Calculated properties

1. RbCuCl3 (C2/c, No. 15): r2SCAN+U net spin moment 0.0 μB per atom
2. Sc5Mg3 (P4/mmm, No. 123): DFT-r2SCAN net spin moment 0.0 μB per atom
3. Rb2PaNp3O12 (P1, No. 1): DFT-r2SCAN net spin moment 0.1 μB per atom
4. Sr4GaMoO8 (Cmmm, No. 65): r2SCAN+U net spin moment 0.0 μB per atom
5. KCeGeSe4 (P21, No. 4): r2SCAN+rVV10 net spin moment 0.1 μB per atom
6. Cs3NaPu2Cl9 (P-3m1, No. 164): r2SCAN+rVV10 net spin moment 0.0 μB per atom
7. C9H12Cu2N8O3 (P-1, No. 2): r2SCAN+rVV10 net spin moment 0.0 μB per atom
8. K2MoBr4Cl2 (C2/m): r2SCAN+U+rVV10 net spin moment 0.0 μB per atom
9. FeNiIr (Imm2, No. 44): DFT-r2SCAN net spin moment 0.0 μB per atom
10. Fe5Zn2Ga (I4/mmm, No. 139): DFT-r2SCAN net spin moment 1.6 μB per atom
11. LuCo3 (R-3m): DFT-r2SCAN net spin moment 1.1 μB per atom
12. TlMnPdCl6 (P1, No. 1): r2SCAN+U+rVV10 net spin moment 0.4 μB per atom
13. La2Fe5B4 (Fmmm): DFT-r2SCAN net spin moment 0.5 μB per atom
14. Ba6Ga5 (Immm, No. 71): DFT-r2SCAN net spin moment 0.1 μB per atom
15. HfV4S8 (P63/mmc): DFT-r2SCAN net spin moment 0.0 μB per atom
16. MnFe2I8 (C2/m, No. 12): r2SCAN+U+rVV10 net spin moment 0.0 μB per atom
17. Cs4CeY3Se8 (R-3m, No. 166): r2SCAN+rVV10 net spin moment 0.1 μB per atom
18. Mg4MnTe4Se (I-4, No. 82): r2SCAN+rVV10 net spin moment 0.0 μB per atom
19. Eu2Ge2Se5 (P21/c): r2SCAN+rVV10 net spin moment 0.0 μB per atom
20. Ti3Sn (Pm-3m): DFT-r2SCAN net spin moment 1.0 μB per atom
21. K3Ni2SbO6 (C2/m, No. 12): r2SCAN+U net spin moment 0.0 μB per atom
22. Sc5GeSb2 (Pnma): DFT-r2SCAN net spin moment 0.2 μB per atom
23. Cs4Tc6Se13 (C2/c, No. 15): r2SCAN+rVV10 net spin moment 0.0 μB per atom
24. Mn2ZnC (R-3m): DFT-r2SCAN net spin moment 1.2 μB per atom
25. Fr2LiGdI6 (Fm-3m): r2SCAN+rVV10 net spin moment 0.7 μB per atom
26. ScNi15Al4 (P4/mmm, No. 123): DFT-r2SCAN net spin moment 0.2 μB per atom
27. Ba2InGe (Amm2, No. 38): DFT-r2SCAN net spin moment 0.1 μB per atom
28. Rb3Ba2RuO6 (C2/m, No. 12): DFT-r2SCAN net spin moment 0.0 μB per atom
29. CaMn5I12 (C2/m, No. 12): r2SCAN+U+rVV10 net spin moment 0.3 μB per atom
30. C20H20Cu5N6O14 (P-1, No. 2): r2SCAN+rVV10 net spin moment 0.0 μB per atom
31. Fr2WBr6 (Fm-3m, No. 225): r2SCAN+U+rVV10 net spin moment 0.0 μB per atom
32. TiSn2V2S6 (C2/m): DFT-r2SCAN net spin moment 0.0 μB per atom